First-principles data

Ni3AuN in Pm-3m, species: O2 by r2SCAN => exothermicity of the O2 uptake reaction 4.52 eV per molecule, first-step O2 uptake by mass 12.4 %
Mg4Ag11Be in I4/mmm, tetragonal, species: O2 by r2SCAN => exothermicity of the O2 uptake reaction 11.91 eV per molecule, first-step O2 uptake by mass 1.2 %
Ti10Si3B17 in Cmcm, orthorhombic, species: O2 by r2SCAN => exothermicity of the O2 uptake reaction 9.01 eV per molecule, first-step O2 uptake by mass 6.4 %